monoclinic calcium titanate (P2_1/c, no. 14); r2SCAN shifted to the HSE06 gap; direct absorption onset at α = 1 μm⁻¹ 5.41 eV; calculated E_onset − Eg 0.11 eV; direct absorption onset at α = 10 μm⁻¹ 5.64 eV; coefficient of direct absorption for 589 nm light 0.00 per μm; ideal solar cell efficiency η (thickness L = 0.5 μm, direct absorption) 0.0 %
monoclinic CsScGeS3 (P2_1/m, no. 11); r2SCAN+rVV10; conduction-band effective mass 0.54 m₀